DFT results

According to PBEsol, Ba2SrTi3O9 (Amm2) (+1.6% equibiaxial strain in (001)) has a longest distance from Ti to its first shell of neighbours of 2.134 Å and a strain normal to the (001) plane of -0.854 %.
According to r²SCAN, HfTi3O8 (Cmmm) (-1.5% equibiaxial strain in (100)) has a longest distance from Ti to its first shell of neighbours of 1.978 Å and a strain normal to the (100) plane of 0.591 %.
At the PBEsol level, TiHfCN (Cm) (uniaxially strained by -1.5% along [010]) shows a longest distance from Ti to its first shell of neighbours of 2.262 Å and a mean transverse strain of 0.329 %.
At the PBEsol level, HfZr2TiO8 (Pm) (-2.25% biaxial strain in the (100) plane) shows a longest distance from Ti to its first shell of neighbours of 2.274 Å and a strain normal to the (100) plane of 1.392 %.
According to PBEsol, ZrTiSiGe (Pm) (uniaxially strained by +0.8% along [010]) has a longest distance from Ti to its first shell of neighbours of 2.896 Å and a mean transverse strain of -0.245 %.
At the PBEsol level, titanium dioxide-B (-3% equibiaxial strain in (001)) shows a longest distance from Ti to its first shell of neighbours of 2.148 Å and a strain normal to the (001) plane of 2.938 %.
At the PBE level, HfTi3Si2Ge2 (Pm) (uniaxially strained by -2.4% along [100]) shows a longest distance from Ti to its first shell of neighbours of 2.926 Å and a mean transverse strain of 0.604 %.
At the PBEsol level, Ba3TaTi2O9 (Cmmm) (uniaxially strained by -1% along [001]) shows a longest distance from Ti to its first shell of neighbours of 2.051 Å and a mean transverse strain of 0.259 %.
At the PBE level, LiAlTi2O6 (Pmm2) (P = 9 GPa) shows a longest distance from Ti to its first shell of neighbours of 1.892 Å and a change in volume of -21.69 %.
According to PBEsol, TiSiN2O (Cc) (uniaxially strained by +0.5% along [001]) has a longest distance from Ti to its first shell of neighbours of 1.928 Å and a mean transverse strain of -0.146 %.
At the PBE level, Ti3SiO8 (C2/m) (+0.8% equibiaxial strain in (001)) shows a longest distance from Ti to its first shell of neighbours of 2.007 Å and a strain normal to the (001) plane of -0.890 %.
At the r²SCAN level, ZrTiSi2 (Pmc21) (uniaxially strained by -1% along [001]) shows a longest distance from Ti to its first shell of neighbours of 2.799 Å and a mean transverse strain of 0.271 %.